Simulation summary

CsFePuSe3 (Cmcm)
functional: r2SCAN+rVV10
magnetic moment: 0.00 μB per atom

Mo₂CrSi (P4₂/mmc, No. 131)
functional: r²SCAN
magnetic moment: 0.00 μB per atom